Relaxed structures from a DFT study of CH3CH2OH adsorbed on Ru(0001) precovered with 11.8 F per nm²

They can include metastable forms and reference structures, such as a clean host or a free molecule. Learned potentials proposed many of the starting structures, and made any amorphous part.

A slab (C2F12H6ORu64), relaxed in rev-vdW-DF2 with the first 32 atoms held:
85
Lattice="10.8425 0 0 -5.4212 9.3898 0 0 0 25" pbc="T T F"
Ru 0 1.565 6
Ru 2.711 1.565 6
Ru 5.421 1.565 6
Ru 8.132 1.565 6
Ru -1.355 3.912 6
Ru 1.355 3.912 6
Ru 4.066 3.912 6
Ru 6.777 3.912 6
Ru -2.711 6.26 6
Ru 0 6.26 6
Ru 2.711 6.26 6
Ru 5.421 6.26 6
Ru -4.066 8.607 6
Ru -1.355 8.607 6
Ru 1.355 8.607 6
Ru 4.066 8.607 6
Ru 1.355 0.783 8.138
Ru 4.066 0.783 8.138
Ru 6.777 0.783 8.138
Ru 9.487 0.783 8.138
Ru 0 3.13 8.138
Ru 2.711 3.13 8.138
Ru 5.421 3.13 8.138
Ru 8.132 3.13 8.138
Ru -1.355 5.477 8.138
Ru 1.355 5.477 8.138
Ru 4.066 5.477 8.138
Ru 6.777 5.477 8.138
Ru -2.711 7.825 8.138
Ru 0 7.825 8.138
Ru 2.711 7.825 8.138
Ru 5.421 7.825 8.138
Ru 0.005 1.565 10.27
Ru 2.712 1.567 10.277
Ru 5.425 1.561 10.271
Ru 8.136 1.559 10.277
Ru -1.349 3.908 10.292
Ru 1.36 3.908 10.274
Ru 4.065 3.906 10.295
Ru 6.778 3.909 10.279
Ru -2.706 6.263 10.283
Ru 0.006 6.259 10.277
Ru 2.711 6.259 10.275
Ru 5.421 6.259 10.274
Ru -4.064 8.61 10.29
Ru -1.353 8.605 10.273
Ru 1.359 8.605 10.279
Ru 4.064 8.606 10.274
Ru 1.359 0.786 12.328
Ru 4.069 0.783 12.323
Ru 6.776 0.834 12.326
Ru 9.499 0.78 12.331
Ru -0.005 3.128 12.334
Ru 5.427 3.109 12.322
Ru 8.13 3.124 12.321
Ru -1.354 5.475 12.322
Ru 1.354 5.466 12.329
Ru 4.058 5.487 12.321
Ru 6.772 5.472 12.324
Ru -2.703 7.826 12.344
Ru -0.049 7.799 12.325
Ru 2.77 7.786 12.338
Ru 5.425 7.822 12.319
Ru 2.71 3.132 12.356
F 1.376 8.595 13.814
F -2.589 4.635 13.921
F 5.347 4.639 13.926
F -1.266 7.143 13.945
F -4.086 7.292 13.942
F 6.738 2.212 13.952
F 3.902 7.032 13.966
F 4.205 0.706 14.231
F 9.377 0.69 14.223
F -0.142 3.189 14.228
F 1.33 5.617 14.233
F 1.404 0.761 14.277
O 2.619 2.974 14.406
H 2.184 2.094 14.636
H 3.303 4.69 15.318
C 3.169 3.639 15.595
H 4.147 3.177 15.797
H 1.23 3.943 16.491
C 2.192 3.475 16.735
H 2.029 2.413 16.974
H 2.61 3.962 17.628

A slab (C2F12H6ORu64), relaxed in rev-vdW-DF2 with the first 32 atoms held:
85
Lattice="10.8425 0 0 -5.4212 9.3898 0 0 0 25" pbc="T T F"
Ru 0 1.565 6
Ru 2.711 1.565 6
Ru 5.421 1.565 6
Ru 8.132 1.565 6
Ru -1.355 3.912 6
Ru 1.355 3.912 6
Ru 4.066 3.912 6
Ru 6.777 3.912 6
Ru -2.711 6.26 6
Ru 0 6.26 6
Ru 2.711 6.26 6
Ru 5.421 6.26 6
Ru -4.066 8.607 6
Ru -1.355 8.607 6
Ru 1.355 8.607 6
Ru 4.066 8.607 6
Ru 1.355 0.783 8.138
Ru 4.066 0.783 8.138
Ru 6.777 0.783 8.138
Ru 9.487 0.783 8.138
Ru 0 3.13 8.138
Ru 2.711 3.13 8.138
Ru 5.421 3.13 8.138
Ru 8.132 3.13 8.138
Ru -1.355 5.477 8.138
Ru 1.355 5.477 8.138
Ru 4.066 5.477 8.138
Ru 6.777 5.477 8.138
Ru -2.711 7.825 8.138
Ru 0 7.825 8.138
Ru 2.711 7.825 8.138
Ru 5.421 7.825 8.138
Ru 0.011 1.557 10.26
Ru 2.721 1.565 10.274
Ru 5.425 1.565 10.268
Ru 8.137 1.559 10.269
Ru -1.349 3.911 10.261
Ru 1.374 3.909 10.266
Ru 4.069 3.906 10.299
Ru 6.775 3.901 10.274
Ru -2.699 6.272 10.281
Ru 0.003 6.261 10.271
Ru 2.722 6.262 10.271
Ru 5.417 6.262 10.274
Ru -4.059 8.607 10.289
Ru -1.356 8.606 10.271
Ru 1.363 8.604 10.306
Ru 4.068 8.602 10.27
Ru 1.347 0.807 12.308
Ru 4.058 0.791 12.337
Ru 9.503 0.785 12.322
Ru 6.765 0.858 12.323
Ru 2.683 3.136 12.346
Ru 8.159 3.12 12.297
Ru -0.024 3.151 12.283
Ru -1.329 5.441 12.315
Ru 6.83 5.444 12.302
Ru 1.357 5.476 12.314
Ru -0.071 7.803 12.319
Ru 2.823 7.76 12.348
Ru 5.448 7.821 12.342
Ru 5.444 3.112 12.363
Ru 4.081 5.482 12.364
Ru -2.694 7.816 12.394
F 1.42 8.588 13.765
F 6.79 2.289 13.937
F -1.32 7.094 13.938
F -1.011 3.856 13.979
F 4.755 4.286 13.963
F 3.94 7.012 13.984
F -4.086 7.778 13.969
F 4.175 0.736 14.247
F 9.356 0.77 14.219
F 7.206 5.197 14.165
F 1.277 5.676 14.215
F 1.282 0.873 14.271
O 2.415 3.019 14.409
H 2.004 2.108 14.589
H 2.965 4.719 15.457
C 2.765 3.669 15.682
H 3.687 3.184 16.036
H 0.705 3.993 16.246
C 1.606 3.504 16.638
H 1.388 2.444 16.833
H 1.873 3.975 17.596

A slab (C2F12H6ORu64), relaxed in rev-vdW-DF2 with the first 32 atoms held:
85
Lattice="10.8425 0 0 -5.4212 9.3898 0 0 0 25" pbc="T T F"
Ru 0 1.565 6
Ru 2.711 1.565 6
Ru 5.421 1.565 6
Ru 8.132 1.565 6
Ru -1.355 3.912 6
Ru 1.355 3.912 6
Ru 4.066 3.912 6
Ru 6.777 3.912 6
Ru -2.711 6.26 6
Ru 0 6.26 6
Ru 2.711 6.26 6
Ru 5.421 6.26 6
Ru -4.066 8.607 6
Ru -1.355 8.607 6
Ru 1.355 8.607 6
Ru 4.066 8.607 6
Ru 1.355 0.783 8.138
Ru 4.066 0.783 8.138
Ru 6.777 0.783 8.138
Ru 9.487 0.783 8.138
Ru 0 3.13 8.138
Ru 2.711 3.13 8.138
Ru 5.421 3.13 8.138
Ru 8.132 3.13 8.138
Ru -1.355 5.477 8.138
Ru 1.355 5.477 8.138
Ru 4.066 5.477 8.138
Ru 6.777 5.477 8.138
Ru -2.711 7.825 8.138
Ru 0 7.825 8.138
Ru 2.711 7.825 8.138
Ru 5.421 7.825 8.138
Ru 0.006 1.563 10.282
Ru 2.711 1.563 10.293
Ru 5.419 1.566 10.284
Ru 8.131 1.568 10.276
Ru -1.357 3.914 10.285
Ru 1.351 3.909 10.29
Ru 4.072 3.91 10.292
Ru 6.775 3.912 10.289
Ru -2.711 6.26 10.264
Ru -0.001 6.259 10.289
Ru 2.711 6.265 10.29
Ru 5.422 6.259 10.291
Ru -4.063 8.607 10.263
Ru -1.357 8.609 10.264
Ru 1.353 8.607 10.28
Ru 4.07 8.603 10.281
Ru 6.785 0.782 12.322
Ru 9.476 0.782 12.312
Ru -0.01 3.131 12.332
Ru 2.707 3.127 12.313
Ru 5.424 3.126 12.338
Ru 1.348 5.486 12.315
Ru 4.067 5.484 12.317
Ru 6.78 5.457 12.341
Ru -2.708 7.822 12.266
Ru 2.708 7.836 12.333
Ru 1.338 0.781 12.358
Ru 4.084 0.797 12.355
Ru 8.131 3.12 12.35
Ru -1.351 5.452 12.351
Ru 0.021 7.828 12.353
Ru 5.415 7.839 12.355
F 1.212 2.209 13.948
F 2.714 4.686 13.919
F -2.711 6.158 13.934
F 1.277 7.194 13.949
F 4.127 7.215 13.944
F -1.206 8.704 13.922
F 4.227 2.198 13.963
F -0.237 4.655 13.977
F 5.636 4.654 13.972
F -4.294 8.738 13.95
F 6.717 0.683 14.227
F 9.506 0.78 14.277
O 8.276 2.95 14.418
H 8.683 2.047 14.612
H 7.556 4.63 15.377
C 7.953 3.656 15.668
H 6.014 2.733 15.949
H -1.927 3.803 16.182
C 6.965 2.854 16.483
H 7.359 1.859 16.733
H 6.773 3.395 17.422
